## Zn solute at the Σ5(210)[001] STGB in fcc Ir, solute coverage of one atom per 0.83 nm²
PBEsol results
remark: the same calculation in r2SCAN missed its lab check
segregation energy from a substitutional site in bulk Ir (negative if bound) (most stable site): -0.44 eV